- glassy Al2O3-HfO2-ZrO2 (molar ratio 24.2:46:29.8): r²SCAN with HSE06's shift (remark: a learned potential made the glass) calculated Tauc gap 5.41 eV, refractive index at 633 nm 2.000
- amorphous Si60K25Na15 oxide: r²SCAN with HSE06's shift (remark: a learned potential made the glass) calculated Tauc gap 5.75 eV, refractive index at 633 nm 1.470
- amorphous Zn64Si30In6 oxide: r2SCAN (remark: a learned potential made the glass) static dielectric constant 9.27
- glassy As30Ge20Te50: r²SCAN with HSE06's shift (remark: a learned potential made the glass; this method failed a lab check: Tauc gap, between like materials) calculated Tauc gap 0.689 eV
- glassy HfO2-Nb2O5 (molar ratio 83:17): r²SCAN+rVV10 (remark: a learned potential made the glass) density 8.044 g/cm³, Young's modulus 139 GPa, mean coordination of the cations 6.45, mean bond length 2.082 Å, formation energy -3.46 eV/atom
- glassy Se50Te29Ge21: r2SCAN (remark: a learned potential made the glass) static dielectric constant 11.5
- amorphous Si57Y30Al13 oxynitride with 20% N: r2SCAN (remark: a learned potential made the glass) static dielectric constant 9.79
- glassy ZnO-WO3-GeO2-MgO (molar ratio 50:20:15:15): r2SCAN (remark: a learned potential made the glass) static dielectric constant 12.8
- glassy Te50Ge31Se19: r²SCAN with HSE06's shift (remark: a learned potential made the glass) refractive index at 1550 nm 3.776
- amorphous Si62Na29B9 oxide: r2SCAN (remark: a learned potential made the glass) static dielectric constant 5.17
- amorphous Ta45Si35Y20 oxynitride with 40% N: r2SCAN (remark: a learned potential made the glass) formation energy -2.276 eV/atom
- glassy Se37Sb36S27: r2SCAN (remark: a learned potential made the glass) static dielectric constant 20.1
- amorphous Ti74Bi26 oxide: r²SCAN+rVV10 (remark: a learned potential made the glass) density 5.444 g/cm³, Young's modulus 92.2 GPa, mean coordination of the cations 5.70, mean bond length 2.051 Å, formation energy -2.88 eV/atom
- glassy Ga30Se70: r²SCAN+rVV10 (remark: a learned potential made the glass) Young's modulus 25.1 GPa, mean coordination 2.88, mean bond length 2.420 Å, formation energy -0.404 eV/atom
- glassy Si0.73B0.27O1.24N0.41: r²SCAN with HSE06's shift (remark: a learned potential made the glass) calculated Tauc gap 5.79 eV, refractive index at 633 nm 1.589
- glassy As40Se60: r²SCAN+rVV10 (remark: a learned potential made the glass) density 4.395 g/cm³, Young's modulus 15.1 GPa, mean coordination 2.40, formation energy -0.0329 eV/atom